First-principles data

r2SCAN+rVV10 predicts that LaCoB in P4/nmm has a formation energy per atom of -0.4 eV/atom. DFT-r2SCAN predicts that Ni2As in Cmc21 has a formation energy per atom of -0.2 eV/atom. r2SCAN+rVV10 predicts that orthorhombic Ag₂BaSnS₄ in No. 23 has a formation energy per atom of -0.9 eV/atom. DFT-r2SCAN gives orthorhombic Na₃HgF₅ in No. 65 a formation energy per atom of -2.4 eV/atom. DFT-PBE predicts that GdAu6Si2 in P4/mmm has a formation energy per atom of -0.4 eV/atom. DFT-PBE predicts that orthorhombic SrYbSc₂O₅ in No. 63 has a formation energy per atom of -3.2 eV/atom. r2SCAN+rVV10 predicts that triclinic Cs₂RbMnCl₆ in No. 2 has a formation energy per atom of -2.0 eV/atom. DFT-PBE gives orthorhombic K₂PtSb₂ in No. 63 a formation energy per atom of -0.5 eV/atom. r2SCAN+U predicts that triclinic Fe₅Nb₂O₁₂ in No. 1 has a formation energy per atom of -2.1 eV/atom. r2SCAN+U+rVV10 gives Tl4Fe3Cl12 in C2/m a formation energy per atom of -1.2 eV/atom. DFT-HSE06 gives sulvanite-type Cu₃NbTe₄ a formation energy per atom of -0.2 eV/atom. DFT-PBE gives CeIr2 in Fd-3m a formation energy per atom of -0.8 eV/atom. DFT-r2SCAN predicts that orthorhombic MgMnSnSe₄ in No. 74 has a formation energy per atom of -0.8 eV/atom. DFT-PBE predicts that cubic LiMgAuSn in No. 216 has a formation energy per atom of -0.4 eV/atom. vdW-DF3-opt2 gives Hg2PtI6 in P-1 a formation energy per atom of -0.1 eV/atom. DFT-r2SCAN predicts that hexagonal vanadium dihydride (VH₂) in No. 194 has a formation energy per atom of -0.2 eV/atom. r2SCAN+rVV10 predicts that tetragonal BiMgO₂I in No. 99 has a formation energy per atom of -1.8 eV/atom. r2SCAN+U predicts that Ba2CoTcO6 in Fm-3m has a formation energy per atom of -2.3 eV/atom. r2SCAN+rVV10 gives K2TlBiF6 in P21 a formation energy per atom of -2.6 eV/atom. r2SCAN+U predicts that tetragonal BeV₂O₆ in No. 139 has a formation energy per atom of -2.4 eV/atom. r2SCAN+D4 predicts that triclinic (C₆H₈O₄)(Br₂) in No. 2 has a formation energy per atom of -0.4 eV/atom. DFT-r2SCAN gives tetragonal ScWF₆ in No. 83 a formation energy per atom of -3.2 eV/atom. DFT-r2SCAN gives tetragonal Ba₄SnTeS₄ in No. 139 a formation energy per atom of -1.9 eV/atom. DFT-HSE06 gives cubic BaSrDyNbO₆ in No. 216 a formation energy per atom of -3.2 eV/atom. r2SCAN+rVV10 predicts that cubic RbSbO₃ in No. 201 has a formation energy per atom of -1.8 eV/atom. DFT-PBE gives TiGe2O6 in C2 a formation energy per atom of -2.1 eV/atom. r2SCAN+D4 gives GeAs in P3m1 a formation energy per atom of 0.0 eV/atom. DFT-PBE gives Sc4AuTe2 in I4/mcm a formation energy per atom of -0.8 eV/atom. DFT-r2SCAN gives triclinic Ca₄NiCo₂O₉ in No. 1 a formation energy per atom of -2.2 eV/atom. DFT-r2SCAN predicts that tetragonal YPdCdGe₂ in No. 119 has a formation energy per atom of -0.6 eV/atom. DFT-r2SCAN predicts that rhombohedral Cu₄TiTe₄ in No. 160 has a formation energy per atom of -0.4 eV/atom. r2SCAN+rVV10 gives tetragonal BaCaBe₄N₄ in No. 125 a formation energy per atom of -1.3 eV/atom.